DFT results

When AgInTe2 (space group Pna21) is calculated with r2SCAN+rVV10, the electron mass parallel to the c-axis is 0.076 m0, the m_e* along a is 0.085 m0 and the electron effective mass along [010] is 0.087 m0. We ran r2SCAN on Ba3WO6 (space group P-1) and found that its conduction-band effective mass at 22° from [1−10] is 0.70 m0, its conduction-band effective mass at 18° from [110] is 0.99 m0 and its electron effective mass at 5° from the c axis is 1.6 m0.